According to r2SCAN on HSE06 geometries, nitrogen replacing oxygen adjacent to germanium replacing silicon in alpha-quartz SiO2 (#154) (charge 0, spin 1/2, about C1 symmetry, nucleus: O with 1 Si at 1.61 Å and 1 Ge at 1.73 Å, 2.84 Å from the atom with the most spin) (remark: in a test radical the isotropic part was over 25% off the all-electron value) has a ¹⁷O A_iso of -9.54 MHz and an anisotropic ¹⁷O hyperfine coupling constant b (A∥ = a + 2b) of -4.09 MHz.